Computed values

a-Si3N4 with 4.3 NH2/nm² and 4.3 NH/nm², reaction Mo(CO)6 → Mo(CO)5* + CO at a full inhibitor layer of trichloro(propyl)silane (bound by Si(nPr)Cl3 + H* → SiC3H7Cl2* + HCl; 2.6 per nm²), less one molecule per cell,, surface cell area 1.16 nm² / rev-vdW-DF2//r2SCAN+rVV10 (remark: not checked against measurements; its edge-sharing tetrahedra may be unusually reactive; one patch of a glass that a learned potential made; the slab has a lower form) / transition-state energy (relative to the separated reactants): 1.58 eV / activation barrier (from the adsorbed state): 2.02 eV / shift of the transition-state energy by the inhibitor (inhibited less uninhibited surface, each at its best site): 0.92 eV / reaction energy (from the separated reactants to the adsorbed products): 1.00 eV / reaction energy (from the separated reactants to the separated products): 1.12 eV
gaseous ZnEt2(SMe2), name: (dimethyl sulfide)diethylzinc / r2SCAN-D4//ωB97X-D3(BJ) (remark: not checked against measurements) / vertical ionization energy: 7.66 eV / adiabatic ionization energy: 6.89 eV
(0001) face of bare ruthenium, ordered monolayer of the thiol C11H25NS (R-SH → RS* + ½ H2, R = 11-aminoundecyl), grafting density 4.54 molecules/nm², 2 per simulation cell / rev-vdW-DF2 / number of gauche bonds in the tails: 0 per cell / mean number of bonds to the surface: 3 per molecule / mean bond length from the molecule's S to the surface's Ru: 2.46 Å
O diffusion along the coincidence interface of Rh(111) with Ta-terminated WC-type TaN(0001), 16:13 lattice match, 13.9° rotation, strains of 1.5% and 1.5% in TaN / r2SCAN (remark: this method missed its lab check; an idealized interface) / activation energy including any defect formation (along [-101]): 2.50 eV / activation energy including any defect formation (along [1-21]): 2.50 eV / activation energy in the easiest direction minus the bulk's: 0.97 eV / activation energy in the easiest direction minus the bulk's, plus the segregation energy: -2.72 eV
isolated slab with 8 metal-atom layers built from bulk antipolar Pbca Hf0.5Zr0.5O2 in the (011) orientation, pristine surface, alternating planes of hafnium and zirconium, indexed using lattice parameters 10.0, 5.2 and 5.1 Å / r2SCAN+rVV10 (remark: the same calculation in HSE06 missed its lab check; the k-mesh can miss a band edge) / ionisation energy (from the bulk band edge, face with the higher vacuum level): 6.94 eV / ionisation energy (from the bulk band edge, face with the lower vacuum level): 6.88 eV
transition state of the gas-phase ligand exchange Ru(acac)2(CO)2 + SiH2Cl2 → Ru(acac)Cl(CO)2 + SiH2ClOC(CH3)(CHC(CH3)(O)), singlet path; acac: acetylacetonate / ωB97X-V / magnitude of the imaginary frequency: 93 cm-1 / total Hirshfeld charge on the first reactant's atoms: 0.42 e
Si(100)-(2×1), with one H on each dimer atom, reaction Si-H* + Hf(NMe2)4 → Si-NMe2* + HfH(NMe2)3 (Hf(NMe2)4 = tetrakis(dimethylamido)hafnium) at a full inhibitor layer of butylphosphonic acid (bound by BuPO3H2 + H* → PC4H10O3* + H2; 5.1 per nm²), less one molecule per cell,, 1.18 nm² cell, gas at 10 Pa / transition-state theory on optB88-vdW//r2SCAN+rVV10 (remark: not checked against measurements; a structure isn't fully relaxed; a surface atom is drawn up, over an unknown barrier; from a constrained structure, not a true saddle; other bonds change too; with estimated vibrations) / log10 of the rate constant of the reaction from the adsorbed state in s⁻¹ (250 °C): -29.7
gas-phase dissociation InMeI2 → InMeI + I / r2SCAN-D4//ωB97X-D3(BJ) (remark: not checked against measurements) / bond dissociation energy at 0 K: 2.77 eV
gaseous Si(NHSiMe3)⁺, singlet, cation of: (trimethylsilylamido)silicon / ωB97X-D3(BJ) / Hirshfeld charge on the central Si atom: 0.63 e / Hirshfeld charge on the trimethylsilylamido ligand: 0.37 e
gaseous tetramethoxotitanium (Ti(OMe)4), Ti atom (bonded to 4 O), isolated gas-phase molecule / RPBE ΔSCF on r2SCAN+rVV10 geometries (remark: less sure for a transition metal in a compound) / core-level Ti 2p3/2 binding-energy shift (relative to Ti bonded to 4 Cl in gaseous TiCl4): -2.22 eV
gas-phase dissociative electron attachment e⁻ + Si(OH)2(OMe)2 → Si(OH)(OMe)2⁻ + OH / r2SCAN-D4//ωB97X-D3(BJ) (remark: not checked against measurements) / thermochemical threshold energy at 0 K: 4.42 eV
graphite(0001), one impact of a neutral 42 eV Ar atom, incident along the normal, aimed at a point 0.1 Å from the middle of the widest gap between the top atoms, on a line that passes 1.32 Å from C at the top and 1.36 Å from C at the top, slab at 0 K, depths below the host's highest atom, negative above it / r2SCAN molecular dynamics (remark: one trajectory, not a mean) / distance from the projectile to its nearest atom (at 0.9 fs): 3.43 Å / distance from the projectile to its nearest atom (at 5.5 fs): 2.85 Å / distance from the projectile to its nearest atom (at 10.1 fs): 2.30 Å / distance from the projectile to its nearest atom (at 15.2 fs): 1.88 Å / distance from the projectile to its nearest atom (at 17.7 fs): 1.79 Å / distance from the projectile to its nearest atom (at 24.9 fs): 1.87 Å